1. 1.5% biaxially compressed SiO2/Si(001), Si vacancy (charge -1; spin moment 1 μB; 7.7 Å into the Si from the interface; nearest its centre are Si at 1.2 Å, Si at 2.1 Å and Si at 2.1 Å) in a stack: PBEsol on HSE06 geometries (remark: atoms' shifts narrowly missed their lab check; one small model of the interface) initial-state Si 2p XPS shift produced by the defect at a single atomic site 4.3 Å from its center -0.28 eV
2. rutile TiO2 [P42/mnm], Tc on Ti's site, charge 0, spin 3/2, about D2h symmetry, nucleus: Ti with 6 O at 1.93 to 2.00 Å, 2.98 Å from the atom with the most spin, mean of 2 alike: DD-PBE0 on HSE06 geometries (remark: hardly checked against measurements for such a metal) A_iso(⁴⁷Ti) -2.57 MHz, dipolar hyperfine constant T for ⁴⁷Ti (A∥ = a_iso + 2T) -0.17 MHz
3. a-InGaZnO4 surface at a coverage of 6.9 OH/nm², band of the W-O stretch of O bonded to Ga and W (mixed with the Ga-O stretch of O bonded to Ga and W; one mode per cell) at the reacting site before the step O-WF5* + H2O → O-WF4(OH)* + HF (earlier: WF6 binds at O-H and loses F as HF), 1.2 nm² supercell: rev-vdW-DF2 (remark: not checked against measurements; one small patch, and a learned potential made the glass) surface-normal component of the infrared intensity per cell 33 km/mol
4. rutile TiO2 with 2 In for Ti and 1 O vacancy in 16 formula units, lowest arrangement found, stress-free, space group P1, the ideal rutile cell's axes a ≤ b: DFT-PBEsol (remark: not checked against measurements; the rutile cell can't hold a distortion that may lower it) lattice constant a 4.635 Å, length of lattice vector b 4.649 Å, lattice constant c 3.001 Å, volume per f.u. 32.31 Å³, maximum angular distortion of the unit cell from 90° 2.0 deg
5. Si(110) with adsorbed H covering the rest of the surface, band of the bend of GeH bonded to Ge and two Si (2 modes per cell) at the reacting site after the step SiH3CH3(g) → SiH2CH3* + H* (at two bonded surface atoms (bare Ge and bare Ge)), 1.3 nm² supercell: r²SCAN+rVV10 (remark: the product may have lower forms) harmonic freq. (intensity-weighted avg.) 580 cm-1, ω_harm (D in place of H) 415 cm-1
6. GaN, gallium-site calcium paired with gallium-site indium, q = +1, S = 1, approx. Cs point group: r²SCAN on HSE06 geometries total spin population on the Ca atoms 0.07 electrons, total spin population on the Ga atoms -0.06 electrons, total spin population on the In atoms 0.00 electrons, total spin population on the N atoms 1.99 electrons
7. pyridine adsorbed on Cu(100), with half a layer of Cl in fourfold hollows (c(2×2)), coverage 0.99 per nm², intact: rev-vdW-DF2 (remark: not checked against measurements) E_slab+ads − E_slab − E_ads,free -0.33 eV
8. the reaction OH* → H* + O* on Rh(100): optB88-vdW//rev-vdW-DF2 (remark: not checked against measurements) reaction energy relative to isolated adsorbed species, without coadsorbate interactions 0.06 eV
9. a-InGaO (In:Ga = 2:1), O atom (neighbours Ga at 1.87 Å (which has 4 O), Ga at 1.92 Å (5 O), In at 2.10 Å (6 O); 2.48 Å from the defect) at an O vacancy (charge +2; the missing O was bonded to 1 In and 2 Ga; nearest metals Ga at 2.1 Å, In at 2.2 Å, Ga at 2.6 Å, Ga at 2.8 Å and In at 3.6 Å), broadened by 1 eV, energy scale aligned to the experimental peak of ZnO: r²SCAN with half a core hole (remark: not checked against measurements; a learned potential made the glass; includes a lasting rearrangement of the glass) O K-edge absorption cross section at the 1st of 4 peaks 1.39 Mb, maximum cross-section σ_max of O K-edge absorption peak 2 of 4 0.74 Mb, σ_peak (O K-edge XAS, peak 3 of 4) 0.76 Mb, O K-edge absorption cross section at the 4th of 4 peaks 0.47 Mb
10. hydroxylated α-quartz SiO2(10-10) with 7.6 vicinal silanols nm⁻², etch step (*O)SiF3 + HF(g) → *OH + SiF4(g) (HF breaking the last Si-O back bond, with a neighbouring group of the surface as the proton's relay; once the site has reacted with 2 HF), 1.31 nm² supercell: HSE06-D3(BJ)//r²SCAN+rVV10 (remark: r2SCAN+rVV10 missed its lab check on barriers; a higher saddle may lie on the way; other bonds change too; the saddle covers only a later part of the step; the saddle covers only part of the step) reverse barrier from the adsorbed products 0.48 eV
11. IrAl3 [P63/mmc, #194], Na3As structure, under uniaxial tensile stress along [10-10]: DFT (r2SCAN) separation of the iridium–aluminum neighbours most extended by the load at 0% applied tensile strain 2.793 Å, separation of the iridium–aluminum neighbours most extended by the load at 1% applied tensile strain 2.834 Å, separation of the iridium–aluminum neighbours most extended by the load at 2.5% applied tensile strain 2.897 Å, separation of the iridium–aluminum neighbours most extended by the load at 5% applied tensile strain 3.021 Å, separation of the iridium–aluminum neighbours most extended by the load at 7.5% applied tensile strain 3.155 Å, separation of the iridium–aluminum neighbours most extended by the load at 10% applied tensile strain 3.286 Å
12. interstitial H defect in the near-interface region of an amorphous Al2O3/monolayer MoS2 stack, 2.4 Å from interface 1 in a-Al2O3, bonded to 1 O for q = +1 and to 1 H for q = -1: HSE06+D3(BJ) (remark: one site in one model; one charge is only metastable; its depth differs with its charge; this method missed its lab check; includes rebonding) ΔQ = (Σ m_i ΔR_i²)^½ between charge states +1 and 0 4.3 amu^½ Å